W2CoPt2Si4 in P3m1, no. 156 by sX-LDA -> density of states within about 0.2 eV of the Fermi level 0.431 states/eV per atom